DFT results

According to PBEsol, the (100) SrNi2Sb2 surface (P4/nmm, #129) (slab thickness = 4.5 Å) has a density of states within about 0.2 eV of the Fermi level of 0.778 states/eV per atom.

At the optPBE-vdW level, the (0001) MnFe4 surface (R-3m, #166) (slab thickness = 12.1 Å) shows a density of states within about 0.2 eV of the Fermi level of 1.196 states/eV per atom, a spin polarisation near the Fermi level of 23.03 % and a largest spin moment on one atom of 2.580 μB.

According to r2SCAN+rVV10, the (110) ZrW2MoN2 surface (P4mm, #99) (slab thickness = 4.3 Å) (remark: doubtful) has a density of states within about 0.2 eV of the Fermi level of 0.872 states/eV per atom.

At the BLYP level, the (10-10) HfCoAl surface (P-62m, #189) (slab thickness = 17.7 Å) shows a density of states within about 0.2 eV of the Fermi level of 0.793 states/eV per atom.

According to r²SCAN, the (101) surface of Ag3Cu (P4/nmm) (8.4 Å film) has a density of states within about 0.2 eV of the Fermi level of 0.348 states/eV per atom.

At the r²SCAN level, a (100)-oriented film of Co2PtNi3Al6 (~12 Å thick ({102} of the parent tetragonal lattice)) shows a density of states within about 0.2 eV of the Fermi level of 0.382 states/eV per atom, a spin polarisation near the Fermi level of -10.41 % and a largest spin moment on one atom of 1.293 μB.

According to r²SCAN, a (111)-oriented film of La6In2N (slab thickness of about 12 Å, indexed in the ordered cell, In atoms nearest the surface replaced with Fe) has a density of states within about 0.2 eV of the Fermi level of 0.973 states/eV per atom, a spin polarisation near the Fermi level of 0.58 % and a largest spin moment on one atom of 3.275 μB.

According to HSE06, a (10-10)-oriented film of Sc3Ru2NiSn3 (slab thickness of about 13 Å, indexed in the ordered cell, Sc atoms nearest the surface replaced with Hf) has a density of states within about 0.2 eV of the Fermi level of 0.457 states/eV per atom.

At the PBEsol level, CsAgBiCl6 (C2, #5) (remark: doubtful: the average over energy may be far from the value at the Fermi level itself, and can even change the other way) shows a density of states within about 0.2 eV of the Fermi level of 0.598 states/eV per atom.

At the PBEsol level, the (110) Ti4NO surface (I41md, #109) (slab thickness = 12.3 Å) shows a density of states within about 0.2 eV of the Fermi level of 1.097 states/eV per atom.

According to r²SCAN, the (110) BaMg3 surface (Fm-3m, #225) (slab thickness = 16.5 Å) has a density of states within about 0.2 eV of the Fermi level of 0.709 states/eV per atom.

At the HSE06 level, the (0001) PtCu3 surface (P63/mmc, #194) (slab thickness = 10.6 Å) (remark: doubtful) shows a density of states within about 0.2 eV of the Fermi level of 0.332 states/eV per atom.

According to optB88-vdW, Hf2RuSi2 (C2/m, #12) has a density of states within about 0.2 eV of the Fermi level of 0.432 states/eV per atom.

According to PBEsol, the (101) ZrPd5In4 surface (P4/mmm, #123) (slab thickness = 9.8 Å) has a density of states within about 0.2 eV of the Fermi level of 0.531 states/eV per atom.

At the PBEsol level, the (100) Nb3WMo2 surface (Cmmm, #65) (slab thickness = 6.8 Å) shows a density of states within about 0.2 eV of the Fermi level of 1.147 states/eV per atom.

At the HSE06 level, the (10-10) SrIrRh2Ga4 surface (R-3m, #166) (slab thickness = 4.8 Å) shows a density of states within about 0.2 eV of the Fermi level of 0.406 states/eV per atom.

At the vdW-DF3-opt2 level, the (110) TaMoNiAl surface (F-43m, #216) (slab thickness = 6.5 Å) shows a density of states within about 0.2 eV of the Fermi level of 1.068 states/eV per atom.

At the LDA level, the (11-20) hexagonal NbSi2 surface (slab thickness = 6.4 Å) (remark: doubtful) shows a density of states within about 0.2 eV of the Fermi level of 0.457 states/eV per atom.

At the LDA level, the (101) surface of CoCuSn4 (P4/mmm) (14.4 Å film) shows a density of states within about 0.2 eV of the Fermi level of 0.511 states/eV per atom.

According to PBEsol, a (101)-oriented film of EuAgSeF (thickness ≈ 11 Å) has a density of states within about 0.2 eV of the Fermi level of 2.494 states/eV per atom, a spin polarisation near the Fermi level of 98.47 % and a largest spin moment on one atom of 6.721 μB.

According to r²SCAN, La5Ag3 (P4/mmm, #123) has a density of states within about 0.2 eV of the Fermi level of 1.161 states/eV per atom.

According to HSE06, the (001) NaRuPb2O6 surface (P21/c, #14) (slab thickness = 12.1 Å) has a density of states within about 0.2 eV of the Fermi level of 0.082 states/eV per atom, a spin polarisation near the Fermi level of -7.34 % and a largest spin moment on one atom of 1.398 μB.

According to BLYP, CrMo2CN2 (P-6m2, #187) has a density of states within about 0.2 eV of the Fermi level of 0.586 states/eV per atom.

According to PBEsol, the (11-20) surface of Ca4PdAu2Ag (R-3m) (12.6 Å film) has a density of states within about 0.2 eV of the Fermi level of 0.650 states/eV per atom.

At the MS-B86bl level, the (0001) MoPd2 surface (R-3m, #166) (slab thickness = 6.7 Å) shows a density of states within about 0.2 eV of the Fermi level of 1.060 states/eV per atom.

At the HSE06 level, the (100) SrZn2GeSi surface (I4mm, #107) (slab thickness = 4.3 Å) shows a density of states within about 0.2 eV of the Fermi level of 0.214 states/eV per atom.

At the HSE06 level, the (110) TaNbCrFe surface (P4mm, #99) (slab thickness = 8.6 Å) shows a density of states within about 0.2 eV of the Fermi level of 0.592 states/eV per atom, a spin polarisation near the Fermi level of 4.84 % and a largest spin moment on one atom of 3.152 μB.

According to PBEsol, Ta5Co (Cmmm, #65) has a density of states within about 0.2 eV of the Fermi level of 0.892 states/eV per atom, a shear modulus (Hill average) of 66.81 GPa, a Young's modulus (Hill average) of 181.8 GPa, a Poisson's ratio (Hill average) of 0.360, a longitudinal speed of sound in a polycrystal of 4.332 km/s and a transverse speed of sound in a polycrystal of 2.024 km/s.

At the HSE06 level, the (10-10) CaAu2In surface (P63/mmc, #194) (slab thickness = 8.1 Å) (remark: doubtful) shows a density of states within about 0.2 eV of the Fermi level of 0.448 states/eV per atom.

According to r²SCAN, the (10-10) surface of PdZn5 (P-62m) (4.1 Å film) (remark: doubtful) has a density of states within about 0.2 eV of the Fermi level of 0.552 states/eV per atom.

At the r2SCAN+D3(BJ) level, CaRhAsF (P4/nmm, #129) shows a density of states within about 0.2 eV of the Fermi level of 0.448 states/eV per atom.

At the HSE06 level, a (110) film of BaPdGa (about 10 Å thick (on the ordered crystal's own axes)) shows a density of states within about 0.2 eV of the Fermi level of 0.526 states/eV per atom.